Calculations on Rb₃VO₄ (P4̄2₁c, #114) with r2SCAN meta-GGA yield a net magnetic moment of 0.00 μB per atom.